DFT results

DFT-r2SCAN gives one impact of a neutral 25 eV Ar atom on Si(111), with one H on each top Si atom (incident along the normal, on a line that passes 1.72 Å from H 1.5 Å above the top and 1.72 Å from Si at the top, slab at 0 K, at the moment of the greatest force on the projectile) (remark: not checked against measurements; one trajectory, not a mean) a system potential energy measured from that of the unperturbed target and the free projectile of 16.78 eV.